HSE06 run on PdAg4Sn (C2/m), (100) surface, 8.6 Å film (remark: doubtful) finished: work function = 4.19 eV
PBEsol run on monoclinic PtSeTe(010) slab (P2₁/m), 9.8 Å thick finished: work function = 4.97 eV
HSE06 run on CoNiCu3Al5 (P4mm), (110) surface, 6.2 Å film (remark: doubtful) finished: work function = 4.71 eV
LDA run on rhombohedral Cr₃N₂(0001) slab (R-3c), 7.1 Å thick finished: work function = 5.97 eV